According to r²SCAN, an O atom (bonded to 1 In and 3 Zn; 3.41 Å from the defect) at an O vacancy (charge 0; the missing O was bonded to 2 In, 1 Ga and 1 Zn; nearest metals In at 1.8 Å, Zn at 1.9 Å, Ga at 2.2 Å, In at 2.7 Å and Zn at 3.2 Å) in amorphous InGaZnO4 (remark: not checked against measurements; a learned potential made the glass; with the core hole its sign may differ) has an initial-state O 1s binding-energy shift (relative to its element's mean in the defect-free film) of 0.26 eV and an initial-state O 1s binding-energy shift (relative to the same atom without the defect) of 0.15 eV.